DFT (r2SCAN) run on O vacancy with 2 added H atoms near the amorphous HfO2/amorphous SiO2 interface, 5.5 angstroms inside the SiO2 (amorphous) from interface 1 (remark: one site in one model; one charge is only metastable; the passivant doesn't stay bonded at the defect; its depth differs with its charge; the same calculation in HSE06 missed its lab check) finished: transition level above valence band of amorphous HfO2 (+4/+2) = -0.14 eV, transition level above valence band of amorphous HfO2 (+3/+2) = -1.63 eV